{"formula": "pre-reaction adduct of Sc(N(CH3)2)3 and HCOOH on the gas-phase protolysis path yielding Sc(N(CH3)2)2(HCOO) + HN(CH3)2", "case": "multiplicity = 1", "xc": "PW6B95-D3(BJ)//ωB97X-D3(BJ)", "remark": "not checked against measurements", "ΔH_298 with respect to the isolated reactants [kJ/mol]": -58.3}
{"formula": "monoclinic HfO2", "sg": "P21/c", "case": "Lu on Hf's site next to Ta on Hf's site, charge -1, spin 1/2, about C1 symmetry, nucleus: Hf with 7 O at 2.06 to 2.25 Å, 3.43 Å from the atom with the most spin", "xc": "HSE06", "net unpaired spin inside the atomic Voronoi polyhedron [electrons]": 0.008, "Nd↑ − Nd↓ in the atom's PAW sphere [electrons]": 0.007}
{"formula": "gallium mononitride (GaN)", "case": "Fe on the Ga site neighboring a Li interstitial defect, charge +1, spin 5/2, about Cs symmetry, nucleus: Ga with 4 N at 1.94 to 1.95 Å, 3.19 Å from the atom with the most spin", "xc": "r²SCAN on HSE06 geometries", "e²qQ/h for ⁶⁹Ga [MHz]": -1.13, "net unpaired spin inside the atomic Voronoi polyhedron [electrons]": 0.011}
{"formula": "4H-carborundum", "case": "Mg on the Si site neighboring a C interstitial, quasi-cubic (k) Si site, total magnetic moment 1 μB for q = +1 and 0 μB for q = 0, metastable configuration for q = +1", "xc": "HISS", "remark": "such values missed their lab check", "FWHM at 0 K of the luminescence from electron capture by a centre of charge +1 [eV]": 0.45}
{"formula": "ordered Ga0.125Al0.875N", "sg": "Cm", "case": "Se on the N site, chemically ordered alloy, 4b position with a first shell of 3 Al and 1 Ga at a mean radius of 1.90 Å", "xc": "HSE06", "remark": "a lower state may be missing; this method missed its lab check on levels", "PL FWHM (300 K, hole capture, initial charge 0) [eV]": 0.72}
{"formula": "low-density a-InGaZnO4 (ρ = 5.53 g/cm³)", "case": "O atom (neighbours Ga at 1.80 Å (which has 4 O), Ga at 1.83 Å (4 O), In at 2.17 Å (6 O)), quenched, defect-free, sample ID 7, 1 eV broadening applied, energy calibrant: measured ZnO peak", "xc": "r²SCAN with half a core hole", "remark": "not checked against measurements; a learned potential made the glass", "absolute height of the 1st of 2 peaks in the oxygen K-edge absorption spectrum [Mb]": 1.27, "peak absorption cross section at the oxygen K edge (2nd peak out of 2) [Mb]": 1.14}
{"formula": "AlH(CH3)2* → AlH(CH3)* + CH3* step on a mixed Al/Sc-terminated Al3Sc(111) slab carrying 5.2 co-adsorbed I per nm²", "case": "periodic surface cell of 1.16 square nanometres", "xc": "harmonic transition-state theory on RPBE//rev-vdW-DF2", "remark": "an adsorbed state may be short-lived; only an estimate, as no saddle converged", "log10 of the forward rate constant in s⁻¹ at 200 °C": 0.4, "log10 of the forward rate constant in s⁻¹ at 300 °C": 2.4, "log10 of the forward rate constant in s⁻¹ at 400 °C": 3.8}
{"formula": "amorphous GaZnO_x (Ga/Zn = 1/2)", "case": "Ga atom (bonded to 4 O; 3.62 Å from the defect) at interstitial H (charge -1; as H on metal; nearest metals Zn at 1.7 Å, Ga at 1.7 Å, Zn at 2.7 Å, Zn at 3.0 Å and Zn at 3.1 Å)", "xc": "r²SCAN", "remark": "not checked against measurements; a learned potential made the glass; usually not the lowest form at this charge; without the cell's charged background, about 0.2 eV higher per unit of positive charge; with the core hole its sign may differ", "Ga 1s binding energy shift in the initial-state approximation, relative to the Ga mean in the pristine film [eV]": 0.29, "initial-state contribution to the Ga 1s binding energy shift, referenced to the same atom with no defect present [eV]": 0.15}
{"formula": "amorphous In-Zn oxide (In:Zn = 1:1)", "case": "O atom (bonded to 2 In and 2 Zn; 2.91 Å from the defect) at an O vacancy holding one H (charge +1; as H on metal; the missing O was bonded to 3 In and 1 Zn; nearest metals Zn at 1.8 Å, In at 2.2 Å, In at 2.3 Å, In at 2.8 Å and In at 2.9 Å)", "xc": "LAK on r²SCAN geometries", "remark": "such values missed their lab check; a learned potential made the glass; the sign means little, as η is near 1", "¹⁷O NMR quadrupolar coupling parameter C_Q [MHz]": 3.13}
{"formula": "amorphous GaZnO_x (Ga/Zn = 5/1)", "case": "Ga atom (bonded to 4 O; 3.88 Å from the defect) at an O vacancy (charge +2; the missing O was bonded to 3 Ga; nearest metals Ga at 2.2 Å, Ga at 2.4 Å, Ga at 2.5 Å, Ga at 2.5 Å and Ga at 2.8 Å)", "xc": "LAK on r²SCAN geometries", "remark": "such values missed their lab check; a learned potential made the glass; includes a lasting rearrangement of the glass", "⁷¹Ga quadrupolar coupling constant C_Q [MHz]": -24.5}
{"formula": "amorphous InGaZn4O7 capped with amorphous HfO2", "case": "Zn atom (bonded to 2 O at 1.95 to 1.97 Å and 1 Ga at 2.40 Å; 1.6 Å from the defect's centre; 0.6 Å into the amorphous InGaZn4O7 from the interface) at an O vacancy (charge 0; 2.0 Å into the amorphous InGaZn4O7 from the interface) in a stack", "xc": "r²SCAN ΔSCF on HSE06 geometries", "remark": "atoms' shifts narrowly missed their lab check; one small model of the interface; includes a wider rearrangement of the stack; atoms move off their sites", "Zn 2p core-level shift (CLS) referenced to the same atom in the defect-free cell [eV]": 0.27}
{"formula": "AlNTi2", "sg": "P63/mmc", "case": "Re diffusion via vacancies, substitutional on the Al site, paired with V_Al", "xc": "PBEsol on r²SCAN geometries", "remark": "not checked against measurements", "solute–vacancy binding energy (positive = attractive) [eV]": 0.02}
{"formula": "Si0.5Ge0.5(100)-(2 × 1) with singly H-capped dimer atoms and 3.3 × 10¹⁴ cm⁻² of added O", "case": "recoil ejection of SiHO from the surface, outward-normal kick to the whole SiHO group incl. shared ligands, 1 Si-Ge, 1 Si-O and 1 O-Si bonds to the surface, Si 1.36 Å below the highest atom, 1.22 nm² cell, 0 K", "xc": "PBEsol on r²SCAN geometries", "remark": "not checked against measurements", "energy required to fully detach neutral SiHO without re-optimisation of either fragment [eV]": 9.24}
{"formula": "amorphous In-Ga-Zn-O (In:Ga:Zn = 4:1:1)", "case": "In atom (neighbours O at 2.07, 2.08, 2.17, 2.17 and 2.44 Å; nearest metal Ga at 3.00 Å), quenched, defect-free, sample ID 6", "xc": "LAK ΔSCF on r²SCAN geometries", "remark": "not checked against measurements; a learned potential made the glass", "In 3d binding energy relative to the average for indium in the defect-free film [eV]": 0.36}
{"formula": "amorphous InGaO_x (In/Ga = 1/2)", "case": "O atom (bonded to 2 Ga; 1.65 Å from the defect) at interstitial H (charge +1; as a hydroxyl; nearest metals Ga at 2.4 Å, In at 2.8 Å, Ga at 2.8 Å, In at 3.0 Å and Ga at 3.1 Å)", "xc": "HSE06 on r²SCAN geometries", "remark": "such values missed their lab check; a learned potential made the glass", "¹⁷O NMR quadrupolar coupling parameter C_Q [MHz]": 5.29}
{"formula": "bare tetragonal SrTiO3(001), SrO-ended", "case": "ordered monolayer of the carboxylic acid C13H26O2 (R-COOH → RCOO* + H*, R = dodecyl, H* on a surface anion)", "xc": "BEEF-vdW on rev-vdW-DF2 geometries", "remark": "not checked against measurements; a small difference, which magnifies errors; at one density or more, includes a rearrangement of the surface", "incremental reaction energy per added molecule (3.30 → 4.95 nm⁻², negative if exothermic) [eV]": -2.1}
{"formula": "the reaction (CH3)2NNH2* → CH3N(CH2)NH2* + H* on Ni(111)", "xc": "rev-vdW-DF2", "length of the breaking C-H bond in the transition state [Å]": 1.57, "magnitude of the imaginary vibrational wavenumber at the saddle point, slab kept rigid [cm^-1]": 898, "net Bader charge of the adsorbate at the transition state [e]": 0.08, "ZPE difference between transition state and initial state [eV]": -0.19}
{"formula": "Si–N bond cleavage by aqueous OH⁻ in the silicon nitride cluster model Si(NH2)2(OH)-NHSiH3", "case": "6 additional explicit H₂O, etchant at 1 mol L⁻¹, associative reaction path", "xc": "LC-ωPBE-D3(BJ)/SMD//B3LYP-D4", "remark": "this method missed its lab check", "Gibbs free energy change at 25 °C from the separated reactants to transition state 4 (H-transfer step) [kJ/mol]": 22.5, "G_rel of the 4th intermediate (adduct, 25 °C, separated reactants as reference) [kJ/mol]": 16.0, "ΔG(TS5) relative to the separated reactants, Si-N bond breaking with H transfer, 25 °C [kJ/mol]": 19.3, "product-complex free energy at 25 °C, referenced to the free reactants [kJ/mol]": -30.2}
{"formula": "amorphous In-Ga-Zn-O (In:Ga:Zn = 2:3:1)", "case": "O atom (bonded to 1 In and 2 Ga at 1.86 to 2.25 Å), quenched, defect-free, sample ID 7", "xc": "HSE06 on r²SCAN geometries", "remark": "such values missed their lab check; a learned potential made the glass; the sign means little, as η is near 1", "¹⁷O NMR quadrupolar coupling parameter C_Q [MHz]": 4.50}
{"formula": "C", "sg": "Fd-3m", "case": "Pd on C's site, charge +1, spin 1/2, about C3v symmetry, nucleus: Pd with 12 C at 1.85 to 2.56 Å, part of the defect, 1.86 Å from the atom with the most spin", "xc": "HSE06", "remark": "transition-metal guests' couplings missed their lab check; the orbital term is left out, and may be large", "b(¹⁰⁵Pd) [A∥ = a + 2b] [MHz]": -49.9}
{"formula": "alpha-aluminium oxide", "case": "As on the O site, overall spin moment 0 μB when the defect charge is +3, 1 μB when it is +2, metastable arrangement when it is +2", "xc": "DD-r²SCAN", "remark": "it has rearranged away from the named sites; one charge is never the lowest (negative U); such values missed their lab check", "vertical emission energy for radiative capture of an electron by the defect in charge state +3 [eV]": 2.70, "vertical photoionization energy for electron emission from charge state +2 [eV]": 6.70, "classical (Franck-Condon) emission energy for radiative hole capture at charge +2 [eV]": 3.45, "vertical optical transition energy for hole ionization at q = +3 [eV]": 7.44}
{"formula": "gas-phase ligand-exchange reaction MoOF4 + BCl3 → MoOClF3 + BCl2F", "xc": "PBE0-D3(BJ)//ωB97X-D3(BJ)", "remark": "not checked against measurements", "H(products) − H(reactants) at 298 K [kJ/mol]": -41.9}
{"formula": "O vacancy plus F close to the interface between orthorhombic-phase Hf0.5Zr0.5O2(100) and amorphous SiO2", "case": "d = 1.8 Å from interface 1, in the o-Hf0.5Zr0.5O2 region", "xc": "HISS", "remark": "one site in one model; not checked against measurements", "binding energy Eb referenced to an isolated F atom, positive for a bound state, with the defect charge unchanged at +1 [eV]": 7.12, "binding energy Eb referenced to an isolated F atom, positive for a bound state, with the defect charge unchanged at 0 [eV]": 6.11, "binding energy Eb referenced to an isolated F atom, positive for a bound state, with the defect charge unchanged at -1 [eV]": 5.58, "binding energy (positive if bound) relative to a free F atom (Fermi level at the CBM of orthorhombic Hf0.5Zr0.5O2) [eV]": 5.05}
{"formula": "Ir(CH3O)2F4 + CH3OH → Ir(CH3O)3F3 + HF (gas-phase protonolysis)", "xc": "transition-state theory with Eckart tunneling on ωB97M-V//ωB97X-D3(BJ)", "remark": "this method missed its lab check on rates; strong spin-orbit coupling is left out", "log10 of the high-pressure-limit rate constant (cm³ molecule⁻¹ s⁻¹) at 100 °C": -28.7, "log10 of the high-pressure-limit rate constant (cm³ molecule⁻¹ s⁻¹) at 200 °C": -25.5, "log10 of the high-pressure-limit rate constant (cm³ molecule⁻¹ s⁻¹) at 300 °C": -23.4, "log10 of the high-pressure-limit rate constant (cm³ molecule⁻¹ s⁻¹) at 400 °C": -21.8}
{"formula": "ruthenium cluster (n = 3) on a monolayer MoTe2 support", "case": "adsorbed without reacting with the surface", "xc": "r²SCAN+rVV10", "remark": "this method missed its lab check; rests on an intact structure that is metastable against reacting with the surface; the flat form isn't level", "energy change on going from the flat-lying to the heaped or upright form [eV]": -0.02}
{"formula": "reaction HOCl + GeH3(GeH3) → HCl + GeH3(OGeH3) in aqueous solution", "case": "solutes in molecular (undissociated) form, 1 M in pure water, implicit solvation only", "xc": "ωB97M-V/SMD//B3LYP-D4", "remark": "checked against only a few measurements", "ΔG_rxn at 25 °C [kJ/mol]": -261.8, "Eel(products) − Eel(reactants) [kJ/mol]": -264.4}
{"formula": "water attack on the SiN_x model cluster Si(OH)3-NHSiH3 in the aqueous phase with rupture of the Si–N bond", "case": "+4 explicit H2O, pure H2O, associative", "xc": "ωB97M-V/C-PCM//B3LYP-D4", "remark": "this method missed its lab check; ωB97M-V's Si-N barriers are far below those from measured etch rates", "Gibbs free energy barrier at 25 °C (largest rise from the reactants or any preceding minimum) [kJ/mol]": 89.9, "log10 k (Eyring, per bond, k in s⁻¹, 25 °C, pure water)": -3.0}
{"formula": "N diffusion along the Σ13 symmetric tilt grain boundary of bcc Mo with boundary plane (510) and tilt axis [001]", "xc": "RPBE", "remark": "the same calculation in r2SCAN missed its lab check", "relative energy of substitutional N, referenced to the most stable N state there [eV]": 1.04, "relative stability of the N interstitial (energy above the lowest-energy N state there) [eV]": 0.00}
{"formula": "TiO2:V (anatase, 4 V in place of Ti plus 1 vacant Ti site per 12 f.u.)", "case": "minimum-energy configuration among those examined, symmetry P1, at zero applied stress", "xc": "HSE06 on r²SCAN+rVV10 geometries", "remark": "not checked against measurements", "calculated bandgap [eV]": 3.2}
{"formula": "hexafluoroacetylacetone (enol) adsorbed on bare β-Si3N4(0001)", "case": "adsorbed as the whole molecule, 0.67 per square nanometre", "xc": "r²SCAN+rVV10", "remark": "not checked against measurements; the surface is metastable, as it has a lower form; at best metastable, as a reacted form is lower in r2SCAN+rVV10", "adsorbate binding energy Eb (more negative = stronger binding) [eV]": -5.95}
{"formula": "O vacancy near the interface of orthorhombic Hf0.5Zr0.5O2(100) on amorphous Al2O3", "case": "5.1 Å into the amorphous Al2O3 from interface 1, total charge +1, reaction: H in the O vacancy → the vacancy + H on a nearby anion", "xc": "HSE06 + transition-state theory with a kT/h prefactor", "remark": "one path at one site in one model; an end point may not be fully relaxed; not checked against measurements", "log10(kf/s⁻¹) with zero-point energy correction at 125 °C": -24.5, "log10(kf/s⁻¹) with zero-point energy correction at 400 °C": -9.0, "log10 of the backward rate constant in s⁻¹, including ZPE correction, at 125 °C": 11.0, "log10 of the backward rate constant in s⁻¹, including ZPE correction, at 400 °C": 12.0}
{"formula": "the reaction CH3CH* + O* → CH3C* + OH* on Rh(100)", "xc": "RPBE//rev-vdW-DF2", "remark": "not checked against measurements", "energy of reaction with all species adsorbed separately [eV]": -0.91}